Simulation summary

- S in place of one Cu atom 2.5 Å below the Cu(110) surface: BEEF-vdW on rescaled rev-vdW-DF2 geometries (remark: the same calculation in rev-vdW-DF2 missed its lab check on pure metals) S_Cu defect formation energy with chemical potentials from gas-phase H2S minus H2 for S and the elemental solid for Cu 0.71 eV, segregation energy relative to the equivalent site 3.7 Å below the surface (negative if this site is favored) -0.05 eV
- AlN (#186), primary N recoil, hexagonal wurtzite lattice, struck atom bound to 4 aluminum atoms, cell of 192 atoms at 0 K, a single 39.1 eV recoil in the [-0.37 1 -0.63 0.32] direction, 20° from heading straight for a bonded atom, initial line of flight missing the aluminum atom 1.8 Å ahead by 0.7 Å: r2SCAN molecular dynamics distance of the primary knock-on atom (PKA) from its initial position at 292.74 fs 3.08 Å
- 1H-MoS2 monolayer, free-standing, with two side-by-side S vacancies in the upper S plane and one Re atom, binding site reached from above the sheet: r2SCAN+rVV10 (remark: this method missed its lab check) height above the mid-plane of the sheet 1.75 Å
- oxygen vacancy (V_O) in amorphous indium gallium zinc oxide with In:Ga:Zn = 5:1:6, 162-atom cell, configuration 4: r²SCAN (remark: a learned potential made the glass; not checked against measurements) activation energy for long-range migration out of the deepest trap site, charge +2 1.30 eV